Calculated properties

| Compound | Symmetry | System | Theory | Remark | Result | experimental value |
|---|---|---|---|---|---|---|
| 4H-CSi | - | substitutional P on the Si site adjacent to a C-on-Si antisite defect (P_Si–C_Si), kk configuration on Si sites, total magnetic moment 1 μ_B for q = 0 and 0 μ_B for q = -1 | DD-r2SCAN | one charge is never the lowest (negative U) | acceptor ionization energy (0/-) 3.15 eV; (0/-) level's depth below the conduction band minimum 0.35 eV | - |
| AlN | - | substitutional Ti on the Al site adjacent to substitutional Ca on the Al site (Ti_Al–Ca_Al), charge-state-specific ground-state geometry | r²SCAN | its two charges lie on unlike sites or axes; not checked against measurements | acceptor ionization energy (0/-) 3.86 eV; dε(0/-1)/dP, referenced to the VBM 16 meV/GPa; rate of change with pressure of E_C − E_T for the (0/-1) level 27 meV/GPa | - |
| isolated Co atom dissolved interstitially in an amorphous Si-rich SiN:H dielectric (H atomic fraction 13%) | - | energetically preferred site of each cell, arithmetic mean over cells | r2SCAN+rVV10 on r2SCAN geometries | not checked against measurements; the glass is a bond-switching model; charge or spin leaves the guest in some cells; inside a band | (2+/+) level relative to the valence band maximum -0.38 eV | - |
| monoclinic O2Zr | - | substitutional Au on the Zr site (Au_Zr), overall spin moment 0 μB when the defect charge is -1, 1 μB when it is -2 | HSE | - | (-/2-) level relative to the valence band maximum 3.31 eV; (-/2-) level's depth below the conduction band minimum 1.98 eV | - |
| YAG (Y3Al5O12) | Ia-3d | interstitial Cr | r2SCAN with HSE06 band edges | a lower state may be missing; less sure for a partly filled d or f shell; an unsure finite-size correction; the host's gap may be too narrow | (4+/3+) level relative to the valence band maximum 1.24 eV; (4+/3+) level's depth below the conduction band minimum 5.02 eV; (3+/2+) level relative to the valence band maximum 3.49 eV; (3+/2+) level's depth below the conduction band minimum 2.77 eV | - |
| diamond (C) | - | substitutional Sn impurity adjacent to a substitutional B impurity (Sn_C–B_C), charge-state-specific ground-state geometry | DD-r2SCAN | the pair may not be bound | acceptor ionization energy (0/-) 2.64 eV; dε(0/-1)/dP, referenced to the VBM 5 meV/GPa; rate of change with pressure of E_C − E_T for the (0/-1) level 1 meV/GPa | - |
| α-Ga2O3 | R-3c | Sr on Ga's site | DD-RSH-CAM | the host's gap may be too wide; this method missed its lab check | (+/-) level relative to the valence band maximum 2.01 eV; (+/-) level's depth below the conduction band minimum 3.88 eV | - |
| beta-Si3N4 | P63/m | C on Si's site next to Ti on Si's site, in its lowest form at each charge | HSE | its two charges lie on unlike sites or axes; not checked against measurements | (+/0) level relative to the valence band maximum 0.74 eV; dε(+1/0)/dP, referenced to the VBM -42 meV/GPa; rate of change with pressure of E_C − E_T for the (+1/0) level 56 meV/GPa | - |
| Al7BN8 | Cm, no. 8 | K in an interstitial position (K_i), atomically ordered alloy | G0W0 from r2SCAN + r2SCAN relaxation energies | a lower state may be missing; the guest may have taken a host atom's site; the carriers may be the host's own; the host's gap may be too narrow; not converged with the cell's size; not checked against measurements | (+/0) level relative to the valence band maximum 4.12 eV | - |
| rutile O2Sn | P4_2/mnm, no. 136 | substitutional In on the Sn site (In_Sn) | HSE | the carriers may be the host's own; a charge may not be stable; the host's gap may be too narrow; not checked against measurements | (+/0) level relative to the valence band maximum 0.22 eV | - |
| rhombohedral BaO3Ti | R3m, no. 160 | substitutional N on the O site (N_O) | DD-RSH-CAM | this method missed its lab check | (4+/3+) level relative to the valence band maximum 1.82 eV; (4+/3+) level's depth below the conduction band minimum 3.37 eV; (3+/2+) level relative to the valence band maximum 2.29 eV; (3+/2+) level's depth below the conduction band minimum 2.90 eV; (2+/-) level relative to the valence band maximum 2.42 eV; (2+/-) level's depth below the conduction band minimum 2.78 eV | - |
| hexagonal La2O3 | - | substitutional C on the La site (C_La), μ_tot(q = -1) = 0 μB, μ_tot(q = -2) = 1 μB, q = -1 in a metastable atomic configuration | HISS | it has rearranged away from the named sites; one charge is never the lowest (negative U); the same atoms are lower as another defect; this method missed its lab check | (-/2-) level relative to the valence band maximum 4.99 eV; (-/2-) level's depth below the conduction band minimum 0.90 eV | - |
| Si | - | interstitial Si (Si_i), overall spin moment 0 μB when the defect charge is +2, 1 μB when it is +1 | HSE | one charge is never the lowest (negative U) | (2+/+) level relative to the valence band maximum 0.69 eV; (2+/+) level's depth below the conduction band minimum 0.45 eV | - |
| ordered PbZr0.5Ti0.5O3 | R3m, no. 160 | substitutional Fe on the Ti site (Fe_Ti) | r2SCAN with HSE06 band edges | less sure for a partly filled d or f shell; the host's gap is unsure; this method missed its lab check | (+/-) level relative to the valence band maximum 0.93 eV; (+/-) level's depth below the conduction band minimum 2.95 eV; (-/2-) level relative to the valence band maximum 3.02 eV; (-/2-) level's depth below the conduction band minimum 0.86 eV | - |
| CdTe | - | substitutional Cr on the Cd site (Cr_Cd) | DD-RSH-CAM | spin-orbit coupling matters here, and is left out; may be too deep; less sure for a partly filled d or f shell; this method missed its lab check | acceptor ionization energy (0/-) 1.77 eV; (0/-) level's depth below the conduction band minimum 0.20 eV | CdTe (F-43m): defect level above the valence band = 1.3 eV (for Cr, single acceptor (0/-)) |
| AsGa | - | missing Ga atom adjacent to substitutional Zn on the Ga site (V_Ga–Zn_Ga), overall spin moment 1 μB when the defect charge is -1, 0 μB when it is -2 | HISS | the same atoms are lower as another defect; the spin is unsure; the pair isn't bound at some charges; this method missed its lab check | (-/2-) level relative to the valence band maximum 0.69 eV; (-/2-) level's depth below the conduction band minimum 1.02 eV | - |
| GaInO4Zn | P2/m, no. 10 | missing Ga atom adjacent to substitutional Al on the Ga site (V_Ga–Al_Ga), cation-ordered structure, total magnetic moment 1 μB for q = 0 and 0 μB for q = -1 | HISS | one charge is never the lowest (negative U); this method missed its lab check | acceptor ionization energy (0/-) 2.45 eV; (0/-) level's depth below the conduction band minimum 1.60 eV | - |
| SeZn | - | substitutional P on the Se site (P_Se), overall spin moment 0 μB when the defect charge is +1, 1 μB when it is 0 | HSE | - | (+/0) level relative to the valence band maximum 0.21 eV; donor ionization energy (+/0) 2.21 eV | - |
| interstitial Mg in amorphous Y2O3 | - | energetically preferred site of each cell, arithmetic mean over cells | r2SCAN+rVV10 on r2SCAN geometries | not checked against measurements; a learned potential made the glass; charge or spin leaves the guest in some cells; a charge between them is left out, as it didn't stay on the guest | (2+/0) level relative to the valence band maximum 3.72 eV | - |
| theta-Al2O3 | C2/m, no. 12 | missing O atom adjacent to substitutional Hf on the Al site (V_O–Hf_Al), charge-state-specific ground-state geometry | r²SCAN | not checked against measurements | (+/0) level relative to the valence band maximum 3.62 eV; dε(+1/0)/dP, referenced to the VBM -3 meV/GPa; rate of change with pressure of E_C − E_T for the (+1/0) level 48 meV/GPa | - |
| an adatom of Pt on free-standing monolayer 1T-HfSe2 | - | - | r2SCAN+rVV10 with spin–orbit coupling | such values missed their lab check | acceptor ionization energy (0/-) 0.82 eV; (0/-) level's depth below the conduction band minimum -0.04 eV; ε(0/-1) vs. vacuum -4.89 eV | - |
| 2H-MoTe2 | P63/mmc | interstitial Ti | DD-RSH-CAM | a lower state may be missing; less sure for a partly filled d or f shell; this method missed its lab check | acceptor ionization energy (0/-) 0.77 eV; (0/-) level's depth below the conduction band minimum 0.37 eV | - |
| ordered Hf0.5Zr0.5O2 | Pc, no. 7 | substitutional W on the Hf site adjacent to substitutional Al on the Hf site (W_Hf–Al_Hf), ordered alloy, ground-state structure in each charge state | HSE | not checked against measurements | (+/0) level relative to the valence band maximum 3.36 eV; dε(+1/0)/dP, referenced to the VBM 2 meV/GPa; rate of change with pressure of E_C − E_T for the (+1/0) level 9 meV/GPa | - |
| rhombohedral AlLaO3 | - | Ru in an interstitial position (Ru_i) | DD-RSH-CAM | a lower state may be missing; less sure for a partly filled d or f shell; r2SCAN misplaces the host's 4f levels; a charge may not be stable; an unsure finite-size correction; the carriers may be the host's own; the host's gap may be too wide; this method missed its lab check | (6+/5+) level relative to the valence band maximum 0.27 eV; (6+/5+) level's depth below the conduction band minimum 6.15 eV | - |